DFT results

formula & case & method & remark & mean initial-state ΔE$_B$(O 1s) relative to the same atoms with no defect [eV] \\
\hline
amorphous oxide of In and Zn in the atomic ratio 1:5 & 12 O atoms (those within 4 Å of the defect) at an O vacancy (charge 0; the missing O was bonded to 4 Zn; nearest metals Zn at 1.7 Å, Zn at 1.7 Å, Zn at 1.8 Å, Zn at 2.4 Å and Zn at 3.2 Å) & r²SCAN & not checked against measurements; a learned potential made the glass & 0.02 \\